First-principles data

MgCd2HgTe4 (P3m1), neutral Mg vacancy, 32-atom cell, from the pure elements
functional: MACE-MPA-0 (machine-learned potential)
formation enthalpy: 2.4 eV

PtNiSi (100) surface (P4/nmm), 12.4 Å slab
functional: r2SCAN+rVV10
DOS within ~0.2 eV of E_F: 0.301 states/eV per atom

SnZnGe2O6 (R3), neutral fluorine interstitial, supercell size: 40 atoms, reference: pure elements
functional: DFT (LDA)
remark: doubtful: it includes the strain energy of another functional's geometry
formation enthalpy: -2.3 eV

MgHg2Se3 (Imm2)
functional: EV93
electron effective mass: 0.08 m_0

YIn3N4 (Pm-3m), neutral indium vacancy, supercell size: 32 atoms, reference: pure elements
functional: DFT-r2SCAN
formation enthalpy: 4.2 eV

AcOCl (P4/nmm)
functional: DFT-r2SCAN
computed electronic band gap: 4.8 eV

Ni3Zn3Ga (R-3m)
functional: SCAN
DOS within ~0.4 eV of E_F: 0.409 states/eV per atom

BeTl2GeTe4 (I-42m)
functional: DFT-HSE06
electron effective mass: 0.55 m_0

Ta2MoCo (110) surface (P4/mmm), 4.5 Å slab
functional: DFT-r2SCAN
E_vac − E_F: 4.4 eV

Li2UBr6 (P-31c), sheet, 2 layers
functional: LDA+U
remark: not the ground state
E_vac − E_CBM: 5.0 eV

HfZrAg (I4mm), Na substituting for Zr, 1 in 9
functional: DFT-PBEsol
DOS within ~0.4 eV of E_F: 0.633 states/eV per atom

V7Co (I4/mmm), (100) surface, 10.3 Å film
functional: DFT (LDA)
DOS within ~0.2 eV of E_F: 1.110 states/eV per atom

L12 TaIr3 (Pm-3m), Ag substituting for Ir, 1 in 24
functional: vdW-DF-cx
DOS within ~0.4 eV of E_F: 0.413 states/eV per atom

MoReS3Se (Cm), neutral antisite sulfur on the rhenium sublattice (next to 6 S), simulation box of 24 atoms
functional: rVV10
DOS within ~0.4 eV of E_F: 0.381 states/eV per atom

Sn4S3Se3Te2 (Pm), neutral tin vacancy (next to 2 S and 4 Se), supercell size: 24 atoms, reference: pure elements
functional: DFT-r2SCAN
remark: doubtful: it includes the strain energy of another functional's geometry
formation enthalpy: 3.3 eV

BaMn2Ge2 (100) surface (I4/mmm), 8.1 Å slab
functional: DFT-PBEsol
mean nearest-neighbour distance: 2.556 Å
slab thickness between the outermost nuclei: 5.832 Å
separation of the closest pair of atoms: 2.311 Å

TaNb3N4O4 (Cm)
functional: DFT (LDA)
mean atomic volume: 13 Å^3/atom

Ta2CrFe (Pm-3m)
functional: TM
remark: doubtful
magnetic moment: 0.0 Bohr magnetons per atom

In3Al4N7 (Imm2), carbon dopant on a nitrogen site (next to 3 Al and 1 In), 1 out of 14
functional: r2SCAN+D3(BJ)
M_tot per cell: 1 μ_B
max. atomic spin moment m_s: 0.421 μ_B

HfCrAl4 (001) surface (Pmma), 13.1 Å slab
functional: DFT-PBEsol
E_surf: 1.4 J m⁻²

PdGeTe (P213), neutral Pd-on-Ge antisite, 24-atom cell
functional: DFT-PBEsol
DOS within ~0.4 eV of E_F: 0.377 states/eV per atom

Ta3W4N7 (P-6m2)
functional: rSCAN
DOS within ~0.4 eV of E_F: 0.409 states/eV per atom

RuBiO4 (Cmcm)
functional: MGGAC
computed electronic band gap: 0.0 eV

L12 Pt3Ag (Pm-3m), niobium dopant on a platinum site, 1 out of 24
functional: MS-B86bl
DOS within ~0.4 eV of E_F: 0.763 states/eV per atom